Simulation summary

| formula | space group | experiment | theory | formation energy per atom [eV per atom] |
|---|---|---|---|---|
| O7PV3 | R3m, No. 160 | - | r²SCAN+U | -2.5 |
| parakeldyshite (Na2O7Si2Zr) | - | formation enthalpy = -865.93 kcal/mol (298 K) | r2SCAN | -3.0 |
| CaO6Si2V | C2/c, No. 15 | - | r²SCAN+U | -3.1 |
| strontium vanadium tungsten oxide (Sr2VWO6) | C2/m, No. 12 | - | r²SCAN+U | -2.9 |
| Ba2NBr | R-3m | - | r²SCAN+rVV10 | -1.5 |
| MgMoO4 (magnesium molybdate) | Cmcm, No. 63 | MgMoO4 (monoclinic, C2/m): formation enthalpy = -1400.4 kJ/mol (298 K) | r2SCAN | -2.5 |
| aluminum telluride (Al7Te10) | R32, No. 155 | - | r²SCAN+rVV10 | -0.5 |
| barium scandium oxide (BaSc2O4) | Fd-3m, No. 227 | - | r2SCAN | -3.5 |
| Cu2GaBSe4 | I-4 | - | r2SCAN | -0.4 |
| Ba2CaO3 | P-3m1 | - | r2SCAN | -2.8 |
| AlMgO5P | P2_1/c, No. 14 | AlMgO5P (phase not stated): formation enthalpy = -2405 kJ/mol | r2SCAN | -2.9 |
| barium manganese fluoride (BaMnF6) | R-3m, No. 166 | - | r²SCAN+U | -3.3 |
| Al7C3N3 | P63mc | - | r2SCAN | -0.8 |
| NdS2 (neodymium disulfide) | P2_1/c, No. 14 | NdS2 (phase not stated): formation enthalpy = -138.8 kcal/mol (298 K) | r2SCAN | -2.0 |
| strontium gold oxide (Sr5Au2O8) | I4/mmm, No. 139 | - | r2SCAN | -2.2 |
| barium bismuth oxide (BaBi2O4) | C2/m, No. 12 | - | r²SCAN+rVV10 | -1.9 |
| In6O9PtSi2 | Fm-3m, No. 225 | - | r2SCAN | -2.0 |
| ClO4RbSZn | P2_1/c, No. 14 | - | r2SCAN | -1.8 |
| GeLaO6Sb | P312, No. 149 | - | r2SCAN | -2.4 |
| O2ScSeY | P2_1/m, No. 11 | - | r2SCAN | -3.3 |
| In2Te3 (diindium tritelluride) | Cc, No. 9 | In2Te3 (F-43m): formation enthalpy = -191.6 kJ/mol (298.15 K) | r²SCAN+rVV10 | -0.4 |
| A15 CoV3 | - | - | r2SCAN | -0.2 |
| lanthanum cobalt aluminum carbide (La2Co2AlC) | Immm, No. 71 | - | r2SCAN | -0.3 |
| β-nickel dihydroxide | - | formation enthalpy = -129.1 kcal/mol (298 K, EMF and calorimetry) | r²SCAN+U+rVV10 | -1.2 |
| samarium cobalt carbide (SmCoC2) | Cc, No. 9 | - | r2SCAN | -0.4 |
| Ba4OCl6 | P63mc | - | r²SCAN+rVV10 | -3.1 |
| double perovskite La2MgO6Sn | - | - | r2SCAN | -3.1 |
| LiZn(CO3)(OH) | Pmn2_1, No. 31 | - | r2SCAN | -1.7 |
| P2S7Zr | Fddd, No. 70 | - | r²SCAN+rVV10 | -0.7 |
| La3CrN5 | I4/mcm | - | r2SCAN | -1.4 |
| barium cerium iodide (BaCeI4) | C2/c, No. 15 | - | r²SCAN+U | -1.9 |
| strontium platinum nitride (Sr2PtN2) | I4/mmm, No. 139 | - | r2SCAN | -0.8 |